{"formula": "LaY4", "sg": "R-3m", "xc": "WC", "density of electronic states g(E) within roughly 0.2 eV on either side of the Fermi level [states/eV per atom]": 1.583}
{"formula": "AgBiCu", "sg": "I4/mmm, No. 139", "case": "at the lattice parameters of AgCuSn", "xc": "SCAN", "density of electronic states g(E) within roughly 0.2 eV on either side of the Fermi level [states/eV per atom]": 0.388}